{"compound": "initially clean buckled-dimer Si(100)-p(2×2) with 16.9 F atoms added per nm²", "system": "one impact of a neutral 25 eV Ar atom, incident along the normal, aimed at a point 0.1 Å from the highest Si atom, on a line that passes 1.43 Å from F 0.7 Å above the top and 1.53 Å from F 0.7 Å above the top, slab at 0 K, depths below the host's highest atom, negative above it", "method": "r2SCAN molecular dynamics", "remark": "one trajectory, not a mean", "instantaneous depth of the bombarding particle 81.4 fs into the trajectory [Å]": -2.19, "instantaneous depth of the bombarding particle 111.3 fs into the trajectory [Å]": -2.79}